DFT results

According to r²SCAN, an O atom (of a hydroxyl; neighbours Zn at 1.94 Å (which has 5 O), In at 2.41 Å (5 O); H at 0.971 Å; 0.97 Å from the defect) at interstitial H (charge -1; as a hydroxyl; nearest metals Zn at 2.3 Å, Ga at 2.3 Å, In at 2.5 Å, Ga at 2.8 Å and In at 2.8 Å) in amorphous InGaZnO4 (cooled at 3 K/ps) (remark: not checked against measurements; a learned potential made the glass; it may ionize in a larger cell; metals trap two of the electrons, and in HSE06 such forms are almost never as stable as charge +1; without the cell's charged background, about 0.2 eV higher per unit of positive charge; with the core hole its sign may differ) has an initial-state O 1s core-level shift (CLS) from the mean O binding energy in the defect-free film of -0.01 eV and an initial-state oxygen 1s core-electron binding energy minus that of the same atom without the defect of 0.11 eV.